Computed values

SrH₂PbO₂BrCl [Cm]; MACE-MPA-0+D3(BJ) (machine-learned potential); isotropic aggregate V_S: 1.295 km s⁻¹; θ_D from elastic constants: 164.7 K
W₂Ti₂CuAl₃ [P4mm]; rMS-RPBEl; DOS within ~0.2 eV of E_F: 0.913 states/eV per atom
CsAuS [Cmcm]; DFT-PBEsol; lowest zone-center optical phonon frequency (negative if imaginary): 24.20 cm-1
Li₂HfBr₆ [R-3]; DFT-PBEsol; static dielectric constant: 8.1
WC-type ruthenium monoboride; DFT-r2SCAN (remark: without LO-TO splitting); top zone-centre optical mode: 545 cm-1
Sc2Si2O7 [P21/c]; DFT-r2SCAN (remark: without LO-TO splitting); top zone-centre optical mode: 1209 cm-1
Ir₅Ni [P4/mmm]; DFT (LDA); DOS within ~0.4 eV of E_F: 1.121 states/eV per atom
niobium gallium carbide MAX phase; mBEEF; DOS within ~0.2 eV of E_F: 0.420 states/eV per atom
Cd₄SSe₂Te [P-4m2]; DFT-PBEsol; m_h* (harmonic average over directions): 0.143 m_0; G_VRH: 15.09 GPa; aggregate Young's modulus Y (VRH): 41.23 GPa; elastic stiffness coefficient c11: 77.84 GPa; elastic stiffness coefficient c12: 32.35 GPa
TaMoCN [Pmm2]; r2SCAN+SOC (remark: doubtful); (ρλ)_avg over directions: 57.04 10⁻¹⁶ Ω m²
MgCdGe₂As₄ [I-4], uniaxially strained by +2% along [100], zero transverse strain; PET-OMat-S (machine-learned potential); lowest zone-center optical phonon frequency (negative if imaginary): 52.97 cm-1
WMo₃Se₈ [P-6m2], uniaxially strained by +1.5% along [11-20], zero transverse strain; r2SCANh; calculated electronic band gap: 1.38 eV
Y₆Pd₂Li₃Ag [I4mm]; BEEF-vdW; DOS within ~0.4 eV of E_F: 0.944 states/eV per atom; ΔE_mix vs. P4/mmm Y₃PdAg₂ and P4/mmm Y₃PdLi₂: -6.826 meV per atom
Ag₂CdGeSe₄ [I-4]; r2SCAN+D3(BJ)-ATM (remark: doubtful: it includes the strain energy of another functional's geometry); formation energy per atom: -0.36 eV/atom
TiV2Au [F-43m]; vdW-DF-C09; cell volume per atom: 14.6 Å^3/atom
Nb5Mo3C4 [Cm]; DFT-HSE06; cell volume per atom: 13.2 Å^3/atom